## W at the (21-31) twin boundary in hcp Ru, 1.07 solute atoms per nm²
r2SCAN results
remark: this method missed its lab check
E_seg at the most stable site (reference: most stable site in bulk Ru, negative = bound): -0.24 eV